Q: What does DFT (r2SCAN) give for SrZnSi [P6₃/mmc]?
A: The electrical resistivity at 300 K is 75.8 uOhm cm.

Q: What does a fit to the RPA's screening (on r2SCAN's bands) give for TlRa₂NbO₆ [Fm3̄m]?
A: The reciprocal screening length is 1.40 Å⁻¹.

Task: estimate the optB86b-vdW result for Cd₅Te₄I₂ [Cm].
Answer: net magnetization 0.00 μB/atom

Task: estimate the DFT (r2SCAN) result for ZnInGaS₄ [I4̄] (temperature: 300, doping: 19).
Answer: m*_cond (10¹⁹ electrons/cm³, 300 K) 0.26 m_e, Fermi surface complexity factor at an electron concentration of 10¹⁹ cm⁻³ and 300 K 0.9, best-axis power factor S²σ at optimal electron doping at 300 K for a relaxation time of 10 fs 2.1 μW/(cm K²), transport effective mass at a hole density of 10¹⁹ cm⁻³ and 300 K 1.29 m_e, p-type complexity factor Nv*K* at 300 K and p = 10¹⁹ cm⁻³ 6.1 and p-type PF_max (best axis, 300 K, τ = 10 fs) 32.1 μW/(cm K²)